Computed values

[HSE06-D3(BJ)//r²SCAN+rVV10] Si(111):F, reaction H2(g) + F* → H* + HF(g) (exchange with a surface group; the two bonds swap partners) at a surface Si atom, 1.15 nm² surface cell (remark: not checked against measurements): activation energy with respect to the adsorbed reactant = 2.18 eV, transition state energy with respect to the isolated reactants = 2.13 eV, energy barrier of the reverse surface reaction, from adsorbed products = 1.57 eV
[DFT-LDA] planar-constrained hexagonal h-AlN with 41.7% of the cations replaced by Er, zero stress, one Al28Er20N48 special quasirandom structure (SQS) (remark: not checked against measurements): energy above the wurtzite phase = 121.4 meV per formula unit
[B2GP-PLYP-D3(BJ)//ωB97X-D3(BJ)] gas-phase ion-pair formation e⁻ + GaMe(OAc) → GaMe⁺ + OAc⁻ + e⁻ (remark: not checked against measurements): thermochemical threshold Eth(0 K) = 7.72 eV
[DFT (PBEsol)] Pca2₁ Hf0.5Zr0.5O2 with 6.25% Gd on cation sites, compensated by vacancies on 1.56% of O sites, uniform cation-plane-crossing switching path through Pbcm (oxygen crosses), (001) film, ε_biax = -3%, one quasirandom Hf15Zr15Gd2O63 cell (remark: not checked against measurements): ferroelectric switching energy barrier = 109.6 meV per formula unit, energy difference between the reversed and initial states at fixed dopant positions = 2.2 meV per formula unit, ½ΔP on switching, c-axis component = 65.3 μC/cm²
[r²SCAN ΔSCF on r²SCAN+rVV10 geometries] bare amorphous InGaZnO4, C atom (bonded to H and 2 C) of intact adsorbed hexafluoroacetylacetone (enol), coverage 0.86 per nm² (remark: not checked against measurements; one small patch, and a learned potential made the glass; at best metastable, as a reacted form is lower; a bond of the surface opens): chemical shift ΔEb of the C 1s binding energy relative to the C site bonded to H and 2 C in gas-phase hfacH = -1.29 eV, initial-state part of the C 1s shift (relative to C bonded to H and 2 C in gaseous Hhfac) = 0.02 eV, final-state (screening) part of the C 1s shift (relative to C bonded to H and 2 C in gaseous Hhfac) = -1.31 eV
[DFT (PBEsol)] wurtzite AlN with 33.3% In on the cation sublattice, zero stress, one Al32In16N48 special quasirandom structure (SQS): ε11^S (static, ⊥ c) = 9.70, ε33^S (static) = 11.14
[RPBE//rev-vdW-DF2] reaction SiH3Cl* → SiH2Cl* + H* on Si-terminated CoSi2(111) precovered with 5.4 SiCl per nm², surface cell area 1.12 nm² (remark: any barrier to entering the layer is left out; DFT didn't follow the whole path): transition-state energy referenced to the vapor-phase reactant = 1.11 eV
[r²SCAN+rVV10] fully strained (unrelaxed in-plane) epitaxial Re layer on Au(110): epitaxial strain relative to fcc (110) at the same volume per atom (positive = tensile) = 5.7 %
[harmonic transition-state theory on RPBE//rev-vdW-DF2] reaction TiCpCl2* → TiCl2* + (Cp)* on Si-terminated C54-TiSi2(111) (remark: the surface itself rearranges; the saddle is mainly another motion than the bond's breaking): common logarithm of the rate constant of the back reaction in s⁻¹ per site, at 300 °C and unit coverages = 7.2
[PBE0-D3(BJ)//ωB97X-D3(BJ)] gas-phase dissociative ionization e⁻ + GeH2Ph → GeHPh + H⁺ + 2 e⁻ (remark: not checked against measurements): thermochemical threshold Eth(0 K) = 15.94 eV
[ωB97M-V//ωB97X-D3(BJ) (ωB97X-V for some structures)] the reactant complex of the gas-phase abstraction RuF5 + H → RuF4 + HF, quintet (remark: not checked against measurements): H − H(separated reactants) at 298 K = -27.0 kJ mol⁻¹
[r²SCAN+rVV10//rev-vdW-DF2] RuCl2(CO)2 adsorbed on Ru(0001) precovered with 9.8 O per nm², 1.02 nm² cell (remark: the same calculation in rev-vdW-DF2 missed its lab check on clean surfaces): formation energy (reference states: Ru(s), CH4(g), H2O(g), HCl(g), H2(g)) = 2.29 eV, ΔΔE_ads vs. clean surface (positive = weaker binding) = 2.48 eV